According to LAK on r²SCAN geometries, a Zn atom (bonded to 4 O at 1.93 to 2.02 Å) in amorphous oxide of In and Zn in the atomic ratio 1:5 (pristine, quenched model 3) (remark: such values missed their lab check; a learned potential made the glass) has a ⁶⁷Zn quadrupolar coupling constant C_Q of -15.3 MHz. At the LAK on r²SCAN geometries level, a Zn atom (with a share of the trapped electrons; neighbours O at 1.87 Å; nearest metal Zn at 2.45 Å; 3.75 Å from the defect) at an O vacancy holding one H (charge -1; as H on metal; the missing O was bonded to 2 Ga and 1 Zn; nearest metals Ga at 1.6 Å, Zn at 2.0 Å, Ga at 2.9 Å, Zn at 3.0 Å and Zn at 3.3 Å) in amorphous Ga-Zn oxide (Ga:Zn = 1:5) (remark: such values missed their lab check; a learned potential made the glass; metals trap two of the electrons, and in HSE06 such forms are almost never as stable as charge +1) shows a ⁶⁷Zn quadrupolar coupling constant C_Q of -51.1 MHz and an electric-field-gradient (EFG) asymmetry η of 0.10. According to LAK on r²SCAN geometries, a Zn atom (with a share of the trapped electrons; neighbours O at 2.03, 2.08 and 2.09 Å; nearest metal Ga at 2.50 Å; 1.66 Å from the defect) at an O vacancy holding one H (charge -1; as H on metal; the missing O was bonded to 2 Ga and 1 Zn; nearest metals Zn at 1.7 Å, Ga at 1.7 Å, Ga at 2.1 Å, Zn at 3.4 Å and Ga at 3.5 Å) in amorphous Ga-Zn oxide (Ga:Zn = 1:1) (remark: such values missed their lab check; a learned potential made the glass; metals trap two of the electrons) has a ⁶⁷Zn quadrupolar coupling constant C_Q of -17.8 MHz and an electric-field-gradient (EFG) asymmetry η of 0.40. At the LAK on r²SCAN geometries level, a Zn atom (bonded to 4 O; 3.74 Å from the defect) at an O vacancy with one H 2.3 Å away (charge -1; as H on metal; the missing O was bonded to 1 In and 3 Zn; the metals nearest to the vacant site are In at 1.9 Å, Zn at 2.0 Å, Zn at 2.2 Å, Zn at 2.2 Å and In at 3.0 Å) in amorphous oxide of In and Zn in the atomic ratio 1:1 (remark: such values missed their lab check; a learned potential made the glass; it may ionize in a larger cell; metals trap two of the electrons, and in HSE06 such forms are almost never as stable as charge +1) shows a ⁶⁷Zn quadrupolar coupling constant C_Q of -22.4 MHz. At the r2SCAN meta-GGA level, a Zn atom (bonded to 4 O; 3.34 Å from the defect) at an O vacancy holding two H (charge 0; as two H on metals; the missing O was bonded to 2 In and 2 Zn; nearest metals Zn at 1.9 Å, In at 2.4 Å, Zn at 2.6 Å, In at 2.8 Å and Zn at 3.0 Å) in amorphous oxide of In and Zn in the atomic ratio 1:2 (remark: such values missed their lab check; a learned potential made the glass) shows a ⁶⁷Zn quadrupolar coupling constant C_Q of -16.1 MHz and an electric-field-gradient (EFG) asymmetry η of 0.88. At the r²SCAN with semicore states level, a Zn atom (bonded to 4 O at 1.95 to 2.04 Å) in amorphous Ga-Zn oxide (Ga:Zn = 1:2) (defect-free, quenched sample 4) (remark: such values missed their lab check; a learned potential made the glass) shows a ⁶⁷Zn quadrupolar coupling constant C_Q of -17.1 MHz. At the HSE06 on r²SCAN geometries level, a Zn atom (bonded to 5 O; to 4 O without the defect; 2.49 Å from the defect) at interstitial H (charge -1; as a hydroxyl; nearest metals Zn at 2.5 Å, Zn at 2.5 Å, In at 2.7 Å, Ga at 2.7 Å and Zn at 3.2 Å) in amorphous InGaZnO_x (In/Ga/Zn molar ratio 2/1/3) (remark: such values missed their lab check; a learned potential made the glass; it may ionize in a larger cell; metals trap two of the electrons, and in HSE06 such forms are almost never as stable as charge +1; the sign means little, as η is near 1) shows a ⁶⁷Zn quadrupolar coupling constant C_Q of 15.2 MHz. At the HSE06 on r²SCAN geometries level, a Zn atom (bonded to 4 O; 3.18 Å from the defect) at an O vacancy (charge +2; the missing O was bonded to 1 Ga and 3 Zn; nearest metals Zn at 2.3 Å, Zn at 2.5 Å, Zn at 2.6 Å, Ga at 2.8 Å and Zn at 3.2 Å) in amorphous In-Ga-Zn oxide (In:Ga:Zn = 1:3:6) (remark: such values missed their lab check; a learned potential made the glass; includes a lasting rearrangement of the glass; the sign means little, as η is near 1) shows a ⁶⁷Zn quadrupolar coupling constant C_Q of 23.4 MHz. According to LAK on r²SCAN geometries, a Zn atom (bonded to 3 O and 1 H; to 4 O without the defect; 1.79 Å from the defect) at an O vacancy holding one H (charge +1; as H on metal; the missing O was bonded to 1 In, 1 Ga and 1 Zn; nearest metals Ga at 1.9 Å, Zn at 1.9 Å, In at 2.2 Å, Ga at 3.5 Å and Ga at 3.5 Å) in a-InGaZnO4 obtained at a quenching rate of 3 K ps⁻¹ (remark: such values missed their lab check; a learned potential made the glass) has a ⁶⁷Zn quadrupolar coupling constant C_Q of 18.6 MHz. At the r2SCAN meta-GGA level, a Zn atom (bonded to 4 O; 2.91 Å from the defect) at interstitial H (charge -1; as a hydroxyl; nearest metals Zn at 2.3 Å, Zn at 2.5 Å, Zn at 2.7 Å, In at 2.7 Å and In at 2.7 Å) in amorphous oxide of In and Zn in the atomic ratio 1:3 (remark: such values missed their lab check; a learned potential made the glass; it may ionize in a larger cell; metals trap two of the electrons, and in HSE06 such forms are almost never as stable as charge +1) shows a ⁶⁷Zn quadrupolar coupling constant C_Q of 30.2 MHz and an electric-field-gradient (EFG) asymmetry η of 0.56. At the LAK on r²SCAN geometries level, a Zn atom (bonded to 4 O at 1.89 to 2.02 Å) (the lower in coupling of 2 such) in amorphous InGaZnO_x (In/Ga/Zn molar ratio 2/3/1) (pristine, quenched model 6) (remark: such values missed their lab check; a learned potential made the glass; the sign means little, as η is near 1) shows a ⁶⁷Zn quadrupolar coupling constant C_Q of 14.8 MHz. At the r2SCAN meta-GGA level, a Zn atom (bonded to 4 O; 3.96 Å from the defect) at an O vacancy (charge 0; the missing O was bonded to 1 Ga and 3 Zn; nearest metals Ga at 1.4 Å, Zn at 1.7 Å, Zn at 1.7 Å, Zn at 2.3 Å and Zn at 3.3 Å) in amorphous In-Ga-Zn oxide (In:Ga:Zn = 1:1:2) (remark: such values missed their lab check; a learned potential made the glass) shows a ⁶⁷Zn quadrupolar coupling constant C_Q of -21.2 MHz and an electric-field-gradient (EFG) asymmetry η of 0.58. At the LAK on r²SCAN geometries level, a Zn atom (bonded to 4 O at 1.95 to 2.09 Å) in amorphous oxide of Ga and Zn in the atomic ratio 2:1 (pristine, quenched model 5) (remark: such values missed their lab check; a learned potential made the glass) shows a ⁶⁷Zn quadrupolar coupling constant C_Q of 22.2 MHz. According to LAK on r²SCAN geometries, a Zn atom (bonded to 4 O at 1.90 to 1.99 Å) in amorphous oxide of In and Zn in the atomic ratio 2:1 (pristine, quenched model 7) (remark: such values missed their lab check; a learned potential made the glass) has a ⁶⁷Zn quadrupolar coupling constant C_Q of 19.8 MHz. At the r2SCAN meta-GGA level, a Zn atom (bonded to 4 O; 2.86 Å from the defect) at interstitial H (charge -1; as a hydroxyl; nearest metals Ga at 2.3 Å, Zn at 2.6 Å, Ga at 2.6 Å, In at 2.8 Å and Zn at 2.9 Å) in amorphous In-Ga-Zn oxide (In:Ga:Zn = 1:4:1) (remark: such values missed their lab check; a learned potential made the glass; metals trap two of the electrons, and in HSE06 such forms are almost never as stable as charge +1; includes a lasting rearrangement of the glass) shows a ⁶⁷Zn quadrupolar coupling constant C_Q of -25.5 MHz and an electric-field-gradient (EFG) asymmetry η of 0.30. At the r²SCAN with semicore states level, a Zn atom (bonded to 4 O at 1.91 to 2.15 Å) in amorphous oxide of In and Zn in the atomic ratio 5:1 (pristine, quenched model 6) (remark: such values missed their lab check; a learned potential made the glass) shows a ⁶⁷Zn quadrupolar coupling constant C_Q of 21.8 MHz.